LAK gives Ti3HfNb2GeSi2 in No. 38 a mean density of states in a window of roughly ±0.2 eV centred on E_F of 0.333 states/eV per atom.
MACE-MPA-0 (machine-learned potential) predicts that BaTiAs2O8 in No. 147 has a bulk elastic modulus of 40 GPa.
PBEsol predicts that Zn3CdHgSeTe4 in No. 6 (uniaxially strained by +1.5% along [010]) has a V/N of 29.4 Å^3/atom.
r²SCAN gives FePtNi4 in No. 12 ([001], [010] shear strain component = +5.4%) a mean density of states in a window of roughly ±0.2 eV centred on E_F of 0.647 states/eV per atom, a degree of spin polarisation around E_F of -56.34 % and a highest spin magnetic moment among all atomic sites of 3.144 Bohr magnetons.